Compound	System	Functional	Remark	E_seg relative to the same defect in bulk CoSi (negative = bound) [eV]
diffusion of the Co self-interstitial along the coincidence interface of B20 CoSi(001) with bcc Ta(110)	coincidence lattice with 6:15 surface cells, θ = 1°, ε(Ta) = 2.7%, -3.2%	r²SCAN	this method missed its lab check; an idealized interface; the host has moments that may be an artifact; not relaxed in its magnetic state; the interface was relaxed in a higher electronic state	-4.19